DFT results

When the reaction O-H* + HfCl4 → O-HfCl3* + HCl at a full inhibitor layer of benzoic acid (bound by PhCOOH + OH* → C7H5O2* + H2O; 5.0 per nm²), less one molecule per cell, on OH-terminated amorphous HfO2 (6.7 OH nm⁻²) (1.19 nm² cell, gas at 10 Pa) is calculated with transition-state theory on optB88-vdW//r²SCAN+rVV10 (remark: not checked against measurements; a higher saddle may lie on the way; a surface atom is drawn up, over an unknown barrier; an unconfirmed saddle; one patch of a glass that a learned potential made; the inhibitors move aside, over an unknown barrier; with estimated vibrations), the Arrhenius Ea of the reaction from the adsorbed state at 250 °C is 0.73 eV, the decadic logarithm of the rate coefficient in s⁻¹ for reaction out of the adsorbed state at 250 °C is 5.1 and the log10 of the reactive sticking probability at 250 °C is -5.9. When the reaction Ru(EtCp)2 → C14H17Ru* + H* (by C-H scission; Ru(EtCp)2 = bis(ethylcyclopentadienyl)ruthenium) at a full inhibitor layer of (tert-butyl)(dimethylamino)dimethylsilane (bound by SiMe2(tBu)(NMe2) → SiC8H20N* + ½ H2; 1.9 per nm²), less one molecule per cell, on bare Ru(0001) (1.57 nm² cell) is calculated with r²SCAN+rVV10 (remark: an unconfirmed saddle; the inhibitors move aside, over an unknown barrier), the partial charge of the reacting Ru atom at the transition state from Bader analysis is 0.13 e, the partial charge of the reacting C atom at the transition state from Bader analysis is -0.30 e and the partial charge of the reacting H atom at the transition state from Bader analysis is -0.06 e. When the reaction O-H* + NiCp2 → O-Ni(C5H5)* + CpH (NiCp2 = bis(cyclopentadienyl)nickel) at a full inhibitor layer of (dimethylamino)trimethylsilane (bound by SiMe3(NMe2) + H* → SiC3H9* + C2H7N; 2.8 per nm²), less one molecule per cell, on OH-terminated amorphous SiO2 (4.1 OH nm⁻²) (1.45 nm² cell) is calculated with rev-vdW-DF2//r²SCAN+rVV10 (remark: not checked against measurements; one patch of a glass that a learned potential made; the slab has a lower form), the transition-state energy relative to the separated reactants is 0.77 eV, the activation energy Ea referenced to the adsorbed state is 1.40 eV, the inhibitor-induced shift in transition-state energy (inhibited minus uninhibited surface, each at its best site) is 0.49 eV, the E(adsorbed products) − E(separated reactants) is -0.31 eV and the net reaction energy with reactants and products at infinite separation is 0.74 eV. When the reaction Si-H* + Hf(NEtMe)4 → Si-Hf(NEtMe)3* + HNEtMe (Hf(NEtMe)4 = tetrakis(ethylmethylamido)hafnium) on SiC (4H polytype, (0001) surface, one H bound to each top Si) (1.56 nm² cell, gas at 10 Pa) is calculated with transition-state theory on r²SCAN+rVV10 (remark: this method missed its lab check on sticking probabilities; a lower path may exist; on the hexagonally stacked one of this polytype's two terraces; the saddle may be that of another motion), the base-10 logarithm of the per-site net rate in s⁻¹ at 150 °C, assuming no competing reactions is -20.0, the base-10 logarithm of the per-site net rate in s⁻¹ at 250 °C, assuming no competing reactions is -17.1, the base-10 logarithm of the per-site net rate in s⁻¹ at 350 °C, assuming no competing reactions is -15.1 and the base-10 logarithm of the per-site net rate in s⁻¹ at 450 °C, assuming no competing reactions is -13.7. When the reaction Ru(EtCp)* + H2 → RuH* + EtCpH on amorphous Al2O3 carrying chemisorbed O-Ru(EtCp)* (from Ru(EtCp)(dmpd) + O-H*, Hdmpd eliminated), 7.2 OH per nm² (1.11 nm² cell) is calculated with rev-vdW-DF2//r²SCAN+rVV10 (remark: not checked against measurements; from a constrained structure, not a true saddle; one patch of a glass that a learned potential made; the reference surface relaxed to a lower form; the slab has a lower form), the transition-state energy relative to the separated reactants is 0.68 eV. When the reaction Ir(MeCp)(chd) → Ir(chd)* + MeCp* (Ir(MeCp)(chd) = (1,3-cyclohexadiene)(methylcyclopentadienyl)iridium) at a full inhibitor layer of aniline (bound by aniline → C6H6N* + ½ H2; 5.4 per nm²), less one molecule per cell, on Cu (111), bare (1.48 nm² cell, gas at 10 Pa) is calculated with transition-state theory on rev-vdW-DF2//r²SCAN+rVV10 (remark: not checked against measurements; a surface atom is drawn up, over an unknown barrier; from a constrained structure, not a true saddle; the inhibitors move aside, over an unknown barrier; with estimated vibrations), the decadic logarithm of the rate coefficient in s⁻¹ for reaction out of the adsorbed state at 250 °C is -16.4. We ran rev-vdW-DF2//r²SCAN+rVV10 on the reaction [C4H9S]* + Ru(EtCp)2 → EtCp* + [C4H9S]Ru(EtCp) (Ru(EtCp)2 = bis(ethylcyclopentadienyl)ruthenium) at a full inhibitor layer of butanethiol (bound by BuSH → C4H9S* + ½ H2; 5.3 per nm²), less one molecule per cell, on W(110) with a (2×1) overlayer of 0.5 ML O in threefold hollow sites (1.70 nm² cell) (remark: not checked against measurements; a lower path may exist; from a constrained structure, not a true saddle; the reference layer relaxed to a lower form) and found that its transition-state energy relative to the separated reactants is 4.26 eV and its activation energy Ea referenced to the adsorbed state is 4.91 eV. We ran transition-state theory on optB88-vdW//r²SCAN+rVV10 on the reaction HfCl4 → HfCl3* + Cl* at a full inhibitor layer of butanethiol (bound by BuSH → C4H9S* + ½ H2; 5.0 per nm²), less one molecule per cell, on Mo(110), with half a layer of O in threefold hollows (2×1) (1.82 nm² cell, gas at 10 Pa) (remark: not checked against measurements; from a constrained structure, not a true saddle; the inhibitors move aside, over an unknown barrier; the product can fall back, so it assumes a further step that takes 1 s; the reference layer relaxed to a lower form; the top may be a constrained point on the way into the layer; with estimated vibrations) and found that its base-10 logarithm of the per-site net rate in s⁻¹ at 150 °C, assuming no competing reactions is -4.5, its base-10 logarithm of the per-site net rate in s⁻¹ at 250 °C, assuming no competing reactions is -6.2 and its base-10 logarithm of the per-site net rate in s⁻¹ at 350 °C, assuming no competing reactions is -7.4. We ran transition-state theory on r²SCAN+rVV10 on H2 adsorbed on TiN(111), with a full layer of O in the places of the next N, and H on one O in three, carrying the product of O-H* + MoCp2H2 → O-MoH(C5H5)2* + H2 (0.93 nm² cell, gas at 10 Pa) (remark: not checked against measurements; the precursor's own reaction is doubtful; the reference surface relaxed to a lower form) and found that its log10 of the equilibrium fractional coverage by the intact molecule at 250 °C, ignoring reactions is -7.8. When the initial uptake of MoO2Cl2 with no inhibitor on bare Mo(110) versus aminated monoclinic HfO2(001), with 3.8 bridging NH2 and 3.8 bridging OH per nm² (precursor at 10 Pa) is calculated with transition-state theory on rev-vdW-DF2//r²SCAN+rVV10 (no better than guessing on published processes) (remark: this method missed its lab check on sticking probabilities; first steps on ideal surfaces, not a film's selectivity; the slab has a lower form; this approach missed its lab check on selectivity; uptake on Mo(110) may be too high; uptake on nitrided HfO2 may be too high), the log10 of the uptake rate on Mo(110) over that on nitrided HfO2 (250 °C) is 0.9. When the reaction [C6H5N]H* + Hf(NMe2)4 → [C6H5N]Hf(NMe2)3* + HNMe2 (Hf(NMe2)4 = tetrakis(dimethylamido)hafnium) at a full inhibitor layer of aniline (bound by aniline → C6H6N* + H*; 3.6 per nm²), less one molecule per cell, on bare CoSi2(111), ending in a Si-Co-Si trilayer (1.10 nm² cell, gas at 10 Pa) is calculated with transition-state theory on rev-vdW-DF2//r²SCAN+rVV10 (remark: not checked against measurements; an unconfirmed saddle; the true top may be higher; with estimated vibrations), the base-10 logarithm of the per-site net rate in s⁻¹ at 150 °C, assuming no competing reactions is -7.5, the base-10 logarithm of the per-site net rate in s⁻¹ at 250 °C, assuming no competing reactions is -7.6 and the base-10 logarithm of the per-site net rate in s⁻¹ at 350 °C, assuming no competing reactions is -7.6. When the reaction MoO2Cl2 → MoO2Cl2* (in which the surface's Ge-Si bond parts) on H/Si0.5Ge0.5(100)-(2×1) (two H per dimer, one on each atom) (1.22 nm² cell, gas at 10 Pa) is calculated with transition-state theory on HSE06-D3(BJ)//r²SCAN+rVV10 (remark: r2SCAN+rVV10 missed its lab check on sticking probabilities; a spin crossing wasn't calculated; a structure isn't fully relaxed; one random arrangement of the alloy; the product can fall back, so it assumes a further step that takes 1 s; with estimated vibrations), the base-10 logarithm of the per-site net rate in s⁻¹ at 150 °C, assuming no competing reactions is -4.9, the base-10 logarithm of the per-site net rate in s⁻¹ at 250 °C, assuming no competing reactions is -4.0, the base-10 logarithm of the per-site net rate in s⁻¹ at 350 °C, assuming no competing reactions is -3.5 and the base-10 logarithm of the per-site net rate in s⁻¹ at 450 °C, assuming no competing reactions is -4.5. We ran transition-state theory on r²SCAN+rVV10 on tetrakis(dimethylamido)titanium adsorbed on amorphous-like RuO2 layer on Ru(0001) with 3.8 surface OH per nm² (modelling Ru's native oxide) (1.57 nm² cell, gas at 10 Pa) (remark: not checked against measurements; includes a change of the surface's moments; includes a rearrangement of the surface; one patch of a glass that a learned potential made) and found that its log10 of the equilibrium fractional coverage by the intact molecule at 250 °C, ignoring reactions is 0.0. We ran transition-state theory on ωB97M-V//r²SCAN+rVV10 on the reaction N-H* + Ru(EtCp)2 → N-Ru(EtCp)* + EtCpH (Ru(EtCp)2 = bis(ethylcyclopentadienyl)ruthenium) on β-Si3N4(0001) with 6.0 Si-H and 6.0 NH per nm² (1.50 nm² cell, gas at 10 Pa) (remark: r2SCAN+rVV10 missed its lab check on sticking probabilities; other bonds change too; with estimated vibrations) and found that its base-10 logarithm of the per-site net rate in s⁻¹ at 150 °C, assuming no competing reactions is -32.4, its base-10 logarithm of the per-site net rate in s⁻¹ at 250 °C, assuming no competing reactions is -26.4, its base-10 logarithm of the per-site net rate in s⁻¹ at 350 °C, assuming no competing reactions is -22.3 and its base-10 logarithm of the per-site net rate in s⁻¹ at 450 °C, assuming no competing reactions is -19.3. When the reaction Ru(C6H6)(chd·H)* + H2 → Ru(chd·H)(H2)* + C6H6 on amorphous MoO3 with 4.1 OH per nm² (a model of molybdenum's native oxide), carrying the product of O-H* + Ru(C6H6)(chd) → O-Ru(C6H6)(chd·H)* (1.46 nm² cell, gas at 10 Pa) is calculated with transition-state theory on optB88-vdW//r²SCAN+rVV10 (remark: not checked against measurements; a lower path may exist; from a constrained structure, not a true saddle; its electronic state is in doubt; one patch of a glass that a learned potential made; the precursor's own reaction is doubtful; with estimated vibrations), the base-10 logarithm of the per-site net rate in s⁻¹ at 150 °C, assuming no competing reactions is -12.8, the base-10 logarithm of the per-site net rate in s⁻¹ at 250 °C, assuming no competing reactions is -9.8, the base-10 logarithm of the per-site net rate in s⁻¹ at 350 °C, assuming no competing reactions is -7.8 and the base-10 logarithm of the per-site net rate in s⁻¹ at 450 °C, assuming no competing reactions is -6.3. When the reaction O-H* + MoCl5 → O-MoCl4* + HCl at a full inhibitor layer of 3-hexyne (bound by hexyne + H* → C6H11*; 2.7 per nm²), less one molecule per cell, on amorphous WO3 with 4.1 × 10¹⁴ OH/cm² (model of W native oxide) (1.46 nm² cell) is calculated with optB88-vdW//r²SCAN+rVV10 (remark: not checked against measurements; from a constrained structure, not a true saddle; one patch of a glass that a learned potential made; the products lie above the transition state), the transition-state energy relative to the separated reactants is -0.11 eV and the inhibitor-induced shift in transition-state energy (inhibited minus uninhibited surface, each at its best site) is 0.27 eV.